Calculated properties

With harmonic transition-state theory on optB88-vdW//rev-vdW-DF2, we obtain for the elementary step CH3CH(CH3)OH* → CH3C(CH3)OH* + H* on the Ir(111) surface precovered by 2.5 Me-amd nm⁻² (1.61 nm² cell, Me-amd: N,N'-dimethylacetamidinate) (remark: the same calculation in rev-vdW-DF2 missed its lab check on clean surfaces' barriers; may be too fast, as any rise to the separated fragments isn't counted) a log10 of the forward rate constant in s⁻¹ at 200 °C of 1.7, a log10 of the forward rate constant in s⁻¹ at 300 °C of 3.5 and a log10 of the forward rate constant in s⁻¹ at 400 °C of 4.8.

Calculations on the reaction Al(hfac)* → Al* + hfac* on Rh(100) (hfac: hexafluoroacetylacetonate) with harmonic transition-state theory on r2SCAN+rVV10//rev-vdW-DF2 (remark: the same calculation in rev-vdW-DF2 missed its lab check on barriers; a lower path, on which other bonds change too, may exist) yield a log10 of the forward rate constant in s⁻¹ at 200 °C of -3.1, a log10 of the forward rate constant in s⁻¹ at 300 °C of -0.3, a log10 of the forward rate constant in s⁻¹ at 400 °C of 1.7 and a log₁₀(k_−1/s⁻¹), reverse step, per site with θ = 1 for each reacting adsorbate, T = 300 °C of 3.6.